Compound  Space group  System  Method  Average volume per atom [Å³/atom]
rhombohedral Sc3C  R-3m, rhombohedral  -  r2SCAN meta-GGA  20
trigonal In6P3AsSb2  P3m1, trigonal  ε_[1-100] = -1%, uniaxial  DFT (PBEsol)  29
rhombohedral LuScSe2  R3m, rhombohedral  -  PET-MAD-S 1.6 (machine-learned potential)  21
Ga6AlAsSb6  Imm2  +1% uniaxial strain along [100]  HISS+SOC  28